Calculated properties

With HSE, we obtain for the Nb_Hf-Va_O complex in monoclinic hafnium dioxide (O site, CN = 4 (Hf), d_avg = 2.20 Å, M = 2 μB (q = -1), 1 μB (q = -2)) (remark: the host also self-traps holes; such values missed their lab check) an emission linewidth at 0 K for hole capture by the -2 charge state of 0.48 eV.
With HISS, we obtain for Fe_i in c-elemental silicon (net magnetization 3 μB (q = +1), 2 μB (q = 0)) (remark: this level is far from its measurements; such values missed their lab check) an emission linewidth at 0 K for hole capture by the 0 charge state of 0.14 eV.
With HISS, we obtain for Ru on Ga's site in wurtzite GaN in P63mc (net spin 3 μB at charge 0 and 4 μB at charge -1, in a metastable form at charge 0) (remark: a lower electronic state was found; the spin is unsure; such values missed their lab check) a FWHM at 0 K of the luminescence from electron capture by a centre of charge 0 of 0.50 eV and an emission linewidth at 0 K for hole capture by the -1 charge state of 0.45 eV.
Calculations on Nb on Si's site in beta-Si3N4 in P63/m (net spin 1 μB at charge 0 and 2 μB at charge -1) with DD-r2SCAN (remark: such values missed their lab check) yield a FWHM at 0 K of the luminescence from electron capture by a centre of charge 0 of 0.53 eV and an emission linewidth at 0 K for hole capture by the -1 charge state of 0.53 eV.
With HISS, we obtain for Ti_i in 4H-carborundum (net magnetization 2 μB (q = +2), 3 μB (q = +1)) (remark: such values missed their lab check) a FWHM at 0 K of the luminescence from electron capture by a centre of charge +2 of 0.38 eV and an emission linewidth at 0 K for hole capture by the +1 charge state of 0.41 eV.